Simulation summary

BNi [Pnma] by DFT-PBEsol → density 7.337 g/cm³, mean distance to the nearest neighbour 1.946 Å, lattice constant a 5.424 Å, lattice constant b 2.959 Å, lattice constant c 3.921 Å, mean distance from Ni to its 7 nearest neighbours 2.135 Å; vs measured: BNi (CrB type, Cmcm): density 7.13 g/cm³
Cu2IrNi [P3m1] by PET-OMat-S (machine-learned potential) → shear modulus (Hill average) 76.78 GPa, Young's modulus (Hill average) 203.1 GPa, elastic constant C11 332.1 GPa, elastic constant C12 158.7 GPa, elastic constant C13 113.6 GPa, elastic constant C33 295.5 GPa